Calculated properties

| formula | space group | functional | remark | E_f [eV per atom] |
|---|---|---|---|---|
| In3Au2AlSb6 | C222 | PBE+D3 | doubtful: it includes the strain energy of another functional's geometry | 0.0 |
| InNaS | Pma2 | rVV10 | - | -0.7 |